Calculated properties

1. Ni₆CuAgIn₄ (I4/mmm), keeping the Ni₆CuAgAl₄ lattice: PET-OMat-S (machine-learned potential) C44 145.4 GPa, VRH Poisson's ratio 0.403, isotropic aggregate V_P 5.813 km s⁻¹, polycrystalline transverse sound velocity 2.345 km s⁻¹, Θ_D (elastic) 342.9 K
2. AgCu6In (P-6m2): PET-OMat-S (machine-learned potential) C44 27.76 GPa, VRH Poisson's ratio 0.415, isotropic aggregate V_P 4.026 km s⁻¹, polycrystalline transverse sound velocity 1.532 km s⁻¹, Θ_D (elastic) 215.7 K
3. HgGaSbS (R3m): r2SCAN C44 22.68 GPa, VRH Poisson's ratio 0.289, isotropic aggregate V_P 3.690 km s⁻¹, polycrystalline transverse sound velocity 2.011 km s⁻¹, Θ_D (elastic) 221.0 K
4. ZrPtGe₂ (P4/nmm): MACE-MPA-0 (machine-learned potential) C44 81.88 GPa, VRH Poisson's ratio 0.271, isotropic aggregate V_P 4.824 km s⁻¹, polycrystalline transverse sound velocity 2.704 km s⁻¹, Θ_D (elastic) 344.1 K
5. RuRh3Co2 (P3m1): PET-OMat-S (machine-learned potential) C44 109.4 GPa, VRH Poisson's ratio 0.262, isotropic aggregate V_P 5.989 km s⁻¹, polycrystalline transverse sound velocity 3.399 km s⁻¹, Θ_D (elastic) 476.9 K
6. NiPbBr₆ (R-3): optB88-vdW C44 12.75 GPa, VRH Poisson's ratio 0.346, isotropic aggregate V_P 2.902 km s⁻¹, polycrystalline transverse sound velocity 1.407 km s⁻¹, Θ_D (elastic) 153.5 K
7. LaScH₂ClI₃ (P3m1): MACE-MPA-0+D3(BJ) (machine-learned potential) C44 12.56 GPa, VRH Poisson's ratio 0.239
8. LiLuS₂ (R-3m): PET-OMat-S (machine-learned potential) C44 20.64 GPa, VRH Poisson's ratio 0.246, isotropic aggregate V_P 4.214 km s⁻¹, polycrystalline transverse sound velocity 2.444 km s⁻¹, Θ_D (elastic) 300.2 K
9. MgBi2O6 (P-31m): vdW-DF2 C44 41.35 GPa, VRH Poisson's ratio 0.305, isotropic aggregate V_P 4.471 km s⁻¹, polycrystalline transverse sound velocity 2.370 km s⁻¹, Θ_D (elastic) 327.3 K
10. CsLaPb2O6 (P4/mmm): SevenNet-0 (machine-learned potential) C44 45.08 GPa, VRH Poisson's ratio 0.276, isotropic aggregate V_P 4.694 km s⁻¹, polycrystalline transverse sound velocity 2.610 km s⁻¹, Θ_D (elastic) 342.4 K
11. SnGe2Si13 (P-42m): MACE-MPA-0 (machine-learned potential) C44 53.82 GPa, VRH Poisson's ratio 0.274, Vickers hardness (empirical model) 6.445 GPa, isotropic aggregate V_P 6.743 km s⁻¹, polycrystalline transverse sound velocity 3.761 km s⁻¹, Θ_D (elastic) 447.4 K
12. TiCu₃ (Pm-3m): PBEsol C44 66.86 GPa, largest on-site spin moment 0.586 μ_B, VRH Poisson's ratio 0.384
13. ordered Sr₀.₅Ca₀.₅AuAl (P-3m1): PET-OMat-S (machine-learned potential) C44 24.04 GPa, VRH Poisson's ratio 0.337, isotropic aggregate V_P 3.106 km s⁻¹, polycrystalline transverse sound velocity 1.542 km s⁻¹, Θ_D (elastic) 177.7 K
14. Mo2CrTaN4 (P-3m1): MACE-MPA-0 (machine-learned potential) C44 150.0 GPa, VRH Poisson's ratio 0.317, isotropic aggregate V_P 7.818 km s⁻¹, polycrystalline transverse sound velocity 4.048 km s⁻¹, Θ_D (elastic) 628.3 K
15. HgS (R3m), keeping the CdS lattice: r2SCAN C44 10.98 GPa, VRH Poisson's ratio 0.407, isotropic aggregate V_P 3.308 km s⁻¹, polycrystalline transverse sound velocity 1.308 km s⁻¹, Θ_D (elastic) 150.2 K; vs experimental value: unstrained HgS (cinnabar, P3121): longitudinal speed of sound 2.4 km/s, transverse speed of sound 1.27 km/s; unstrained HgS (phase not stated): Debye temperature 152 K (calorimetric, extrapolated to 0 K)
16. CuAl₂ (I4/mmm): EAM (force field) C44 50.53 GPa, VRH Poisson's ratio 0.337; vs experimental value: CuAl2 (I4/mcm): Poisson's ratio 0.34
17. Cu₅AgNi₂ (I4/mmm): EAM (force field) C44 47.83 GPa, VRH Poisson's ratio 0.364, isotropic aggregate V_P 4.235 km s⁻¹, polycrystalline transverse sound velocity 1.955 km s⁻¹, Θ_D (elastic) 282.7 K
18. TaMoSi₂C₄ (P3m1): PET-OMat-S (machine-learned potential) C44 41.97 GPa, VRH Poisson's ratio 0.333, isotropic aggregate V_P 6.736 km s⁻¹, polycrystalline transverse sound velocity 3.369 km s⁻¹, Θ_D (elastic) 491.3 K
19. YCrCo6 (P4/mmm): PBEsol (remark: doubtful) C44 86.82 GPa, VRH Poisson's ratio 0.308, isotropic aggregate V_P 5.699 km s⁻¹, polycrystalline transverse sound velocity 3.005 km s⁻¹, Θ_D (elastic) 437.7 K
20. Nb₂TaAu₂ (I4/mmm): PET-MAD-S 1.6 (machine-learned potential) C44 71.47 GPa, VRH Poisson's ratio 0.338, isotropic aggregate V_P 4.068 km s⁻¹, polycrystalline transverse sound velocity 2.012 km s⁻¹, Θ_D (elastic) 258.0 K
21. PdNi6 (R-3m): EAM (force field) C44 59.39 GPa, VRH Poisson's ratio 0.318, isotropic aggregate V_P 5.290 km s⁻¹, polycrystalline transverse sound velocity 2.736 km s⁻¹, Θ_D (elastic) 402.8 K
22. Hf₉Co₁₁ (I4/m): MACE-MPA-0 (machine-learned potential) C44 58.21 GPa, VRH Poisson's ratio 0.359, isotropic aggregate V_P 4.171 km s⁻¹, polycrystalline transverse sound velocity 1.958 km s⁻¹, Θ_D (elastic) 265.8 K
23. KInBr3 (R3): PET-MAD-S 1.6+D3(BJ) (machine-learned potential) C44 9.79 GPa, VRH Poisson's ratio 0.328, isotropic aggregate V_P 2.707 km s⁻¹, polycrystalline transverse sound velocity 1.369 km s⁻¹, Θ_D (elastic) 139.9 K
24. PtCuO₂ (R-3m): SevenNet-0 (machine-learned potential) C44 44.75 GPa, VRH Poisson's ratio 0.346, isotropic aggregate V_P 4.514 km s⁻¹, polycrystalline transverse sound velocity 2.191 km s⁻¹, Θ_D (elastic) 329.3 K
25. TiAg₂Al (Fm-3m): HSEsol C44 84.90 GPa, VRH Poisson's ratio 0.377
26. Y₃NiCd₂ (P-3m1): MACE-MPA-0 (machine-learned potential) C44 27.52 GPa, VRH Poisson's ratio 0.308, isotropic aggregate V_P 3.946 km s⁻¹, polycrystalline transverse sound velocity 2.078 km s⁻¹, Θ_D (elastic) 239.7 K
27. VFe₂Ni₅ (I4/mmm): PET-OMat-S (machine-learned potential) C44 128.8 GPa, VRH Poisson's ratio 0.285, isotropic aggregate V_P 5.892 km s⁻¹, polycrystalline transverse sound velocity 3.229 km s⁻¹, Θ_D (elastic) 478.7 K
28. V₅Al₂C₃ (R-3m): SevenNet-l3i5 (machine-learned potential) C44 64.72 GPa, VRH Poisson's ratio 0.332, isotropic aggregate V_P 7.179 km s⁻¹, polycrystalline transverse sound velocity 3.602 km s⁻¹, Θ_D (elastic) 533.0 K
29. SnHgSe₂ (P4/mmm): PET-OMAD-S (machine-learned potential) C44 13.53 GPa, VRH Poisson's ratio 0.357, isotropic aggregate V_P 3.317 km s⁻¹, polycrystalline transverse sound velocity 1.563 km s⁻¹, Θ_D (elastic) 181.2 K
30. Ni5Ag2Sb (I4/mmm): MACE-MPA-0 (machine-learned potential) C44 75.99 GPa, VRH Poisson's ratio 0.329, isotropic aggregate V_P 4.694 km s⁻¹, polycrystalline transverse sound velocity 2.370 km s⁻¹, Θ_D (elastic) 331.5 K
31. Mn₅Ta (P-62m): SevenNet-0 (machine-learned potential) C44 46.23 GPa, VRH Poisson's ratio 0.416, isotropic aggregate V_P 5.466 km s⁻¹, polycrystalline transverse sound velocity 2.073 km s⁻¹, Θ_D (elastic) 304.5 K
32. InGa₂Al₃N₆ (P3m1): PET-OMat-S (machine-learned potential) C44 89.15 GPa, VRH Poisson's ratio 0.246, Vickers hardness (empirical model) 15.57 GPa, isotropic aggregate V_P 7.907 km s⁻¹, polycrystalline transverse sound velocity 4.589 km s⁻¹, Θ_D (elastic) 665.0 K